At the r²SCAN+rVV10 level, an inhibitor layer of benzaldehyde (bound by benzaldehyde → C7H5O* + ½ H2) on clean Cu(111) (0.7 molecules per nm² in a 1.48 nm² surface cell) (remark: this layer may not form) shows a mean interatomic distance of the O-Cu bonds to the surface of 2.08 Å, a mean interatomic distance of the C-Cu bonds to the surface of 2.16 Å, a mean Bader charge summed over the atoms of a molecule's largest adsorbed fragment of -0.44 e and an inhibitor-induced change in the dipole moment of the cell, relative to the uninhibited surface, positive if its positive end points away from the surface of 0.39 e Å.
At the r²SCAN+rVV10 level, an inhibitor layer of acetic acid (bound by AcOH + OH* → C2H3O2* + H2O) on Cu2O(100) with 5.6 bridging OH per 100 Å² (model for the native oxide on copper) (0.7 molecules per nm² in a 1.43 nm² surface cell) shows a mean interatomic distance of the O-Cu bonds to the surface of 1.87 Å, a mean Bader charge summed over the atoms of a molecule's largest adsorbed fragment of -0.70 e and an inhibitor-induced change in the dipole moment of the cell, relative to the uninhibited surface, positive if its positive end points away from the surface of -0.07 e Å.